[r2SCAN+rVV10] Si(100)-(2×1), with one OH and one H on each dimer, and every OH on the same side of the row, band of the O-H stretch of OH bonded to Si (3 modes per cell) at the reacting site before the step O-H* + HfCl4 → O-HfCl3* + HCl, 1.2 nm² cell (remark: not checked against measurements; this method's intensities are noisy on Si and Ge, and weak ones by twofold or more): integrated IR absorption intensity per cell, polarised along the surface normal = 60 km/mol
[r2SCAN+rVV10] α-cristobalite SiO₂(101) surface with 4.9 single silanol groups per nm², band of the umbrella of CH3 bonded to Si (one mode per cell) at the reacting site after the step O-H* + SiMe2(NMe2)2 → O-SiMe(NMe2)2* + CH4, cell area 1.6 nm² (remark: not checked against measurements; the product may have lower forms): integrated IR absorption intensity per cell, polarised along the surface normal = 6.0 km/mol
[PBEsol] β-Si3N4(0001) with 6.0 NH2 and 6.0 NH per nm², band of the N-H stretch of hydrogen-bonded NH2 bonded to Si (one mode per cell) at the reacting site after the step N-H* + Hf(NMe2)4 → N-Hf(NMe2)3* + HNMe2, 1.5 nm² cell (remark: not checked against measurements; the product may have lower forms; rough, from few k-points): in-plane IR intensity per cell (x + y) = 110 km/mol